When the (001) face of ZrHf4C5 (space group I4/m, No. 87) is calculated with DFT-r2SCAN, the work function Φ is 4.12 eV.